formula & symmetry & functional & result \\
\hline
Ra2NH & P-3m1 & r2SCAN+rVV10 & band-gap shift per unit pressure 18.0 meV/GPa; calculated volume deformation potential of the band gap a$_V$ -0.56 eV; calculated hydrostatic deformation potential of the lowest direct gap (dE/d ln V) -0.04 eV; bulk modulus (K) 31.1 GPa \\
Ga$_4$Pt$_2$Ca$_3$ & C2/m & r²SCAN & atomic volume 21.4 Å³/atom \\
RbSbClF$_3$ & P$\bar{1}$ & HSE06 & calculated VBM–CBM gap 5.26 eV \\
AsCl₂IZn₃ & #6 & r2SCAN+rVV10 & calculated VBM–CBM gap 1.71 eV \\
NbZrSi & P4/nmm & r²SCAN & CIELAB lightness L* 77; CIELAB a* -1; colour coordinate b* -2; chroma (C*$_{ab}$) 2 \\
Ga$_9$Ru$_2$Ba & P6/mmm & r²SCAN & absorptive part of the interband relative permittivity at 3 eV 18; absorptive part of the interband relative permittivity at 5 eV 9.6 \\
Bi$_2$Te & P$\bar{3}$m1 & r2SCAN+rVV10 & ε′(633 nm) 5.5; dielectric loss factor ε″ at 633 nm wavelength 50 \\
CaGeIrO$_6$ & P$\bar{3}$1c & r²SCAN & number of 4s electrons per germanium atom in filled states 0.6; band center ε_4s − E$_{VBM}$ of occupied Ge states -7.56 eV; number of 4p electrons per germanium atom in filled states 0.9; band center ε_4p − E$_{VBM}$ of occupied Ge states -5.07 eV; number of 5d electrons per iridium atom in filled states 6.0; band center ε_5d − E$_{VBM}$ of occupied Ir states -4.80 eV \\
CuAg$_2$AsS$_4$ & I$\bar{4}$ & r²SCAN & elastic stiffness constant C$_{16}$ -1.9 GPa \\
NiK$_2$Te$_2$ & Immm & r2SCAN+rVV10 & calculated VBM–CBM gap 0.61 eV \\
YSbS & P4/nmm & r²SCAN & calculated band-gap energy (incl. SOC) 0.00 eV \\
IrK$_2$Cs$_3$O$_6$ & C2/m & r²SCAN & plasma frequency 0.86 eV; r.m.s. Fermi speed 1.02 ×10⁵ m/s; interconnect figure of merit ρλ 76.1 ×10⁻¹⁶ Ω m²; smallest principal plasma frequency 0.26 eV; largest intraband plasma frequency 1.30 eV; ρλ product along the best axis 37.2 ×10⁻¹⁶ Ω m² \\